DFT results

Calculations on rhombohedral CoCu$_2$Al$_2$ in R3m, no. 160 ((0001)-plane biaxial strain: +1%) with DFT (PBE) yield a cell parameter a of 2.741 angstrom, a cell parameter along the c axis of 30.74 angstrom, a density ρ of 5.977 g/cm^3, a mean nearest-neighbor separation of 2.509 angstrom, a minimum first-shell coordination distance d$_{min}$ of Co of 2.437 angstrom and a longest Co–neighbour distance in the first coordination sphere of 2.741 angstrom.
With DFT (LDA), we obtain for Bi2TiAlO6 in I4/m (at 12 GPa) a cell parameter a of 5.232 angstrom, a cell parameter along the c axis of 7.704 angstrom, a density ρ of 9.273 g/cm^3 and a mean nearest-neighbor separation of 1.981 angstrom.
Calculations on tetragonal Zr$_2$Ge$_2$TeO in P4mm, no. 99 with DFT (PBE) yield a cell parameter a of 3.537 angstrom, a cell parameter along the c axis of 9.078 angstrom, a density ρ of 6.892 g/cm^3 and a mean nearest-neighbor separation of 2.636 angstrom.
Calculations on tetragonal ordered Hf$_{0.5}$Ti$_{0.5}$O$_2$ in P$\bar{4}$m2, no. 115 with DFT (PBE) yield a cell parameter a of 3.499 angstrom, a cell parameter along the c axis of 5.255 angstrom, a density ρ of 7.493 g/cm^3 and a mean nearest-neighbor separation of 1.980 angstrom. As measured, Hf0.5Ti0.5O2 (Pbcn) has a density of 7.21 g/cm³.